Computed values

cubic ScHf3N4 [Pm-3m], interstitial selenium atom (Se_i); r²SCAN (remark: with one N atom pushed out of its site, with the framework broken); binding energy of one added Se atom -7.93 eV
(211)-oriented tetragonal HgInGaS4 surface [I-4]; r2SCAN+rVV10 (remark: perhaps lowered by a distortion); surface energy 0.57 J/m²
orthorhombic ScTi2Sn [Cmcm]; r²SCAN; formation energy -0.44 eV per atom
Ba7Ir6O19 [C2/m]; r²SCAN; density 8.65 g/cm³; energy above competing phases 1 meV/atom; cohesive energy 5.37 eV/atom
tetragonal AgZn2GaO4 [I-42m]; the study of doping limits (r2SCAN, against HSE06's band edges); n-type doping limit below the conduction-band bottom -0.23 eV; p-type doping limit above the valence-band top 1.27 eV
(310)-oriented tetragonal Ti2Ga3 surface [P4/m]; r²SCAN; work function 4.19 eV
cubic Sc2GeSe4 [Fd-3m]; r2SCAN+rVV10; bulk modulus 57 GPa
Fe3Co4Ge [P4/nmm]; r²SCAN; largest atomic moment 3.13 μB; magnetisation 1.99 T; size of the spin polarisation at Fermi level 30 %; lead of parallel spins over the best other order 104 meV per magnetic atom
monoclinic CsCu2Sc3Te6 [C2/m]; r2SCAN+rVV10; formation energy -1.15 eV per atom
cubic Tb2PtZn [Fm-3m], neutral zinc vacancy (VZn), Zn-rich regime; r²SCAN; formation energy 0.58 eV
HgNi3O6 [C2/m]; r²SCAN; density 6.42 g/cm³; cohesive energy 4.03 eV/atom; states at Fermi level 0.34 per eV per atom
Mg2NCl [R-3m], (10-14) surface; DD-RSH-CAM, as a correction to r2SCAN; ionisation energy by DD-RSH-CAM 5.99 eV; electron affinity by DD-RSH-CAM 1.44 eV
tetragonal ZrMoAl6 [P4/mmm]; r2SCAN+rVV10; bulk modulus 130 GPa
clinopyroxene zinc metasilicate [C2/c]; r²SCAN; computed band gap 4.21 eV
monoclinic Sc5Se2 [C2/c]; r2SCAN+rVV10; net magnetic moment 0.00 μB per atom
monoclinic Ta2Nb5W5 [C2/m]; r²SCAN; volume 17.0 Å³ per atom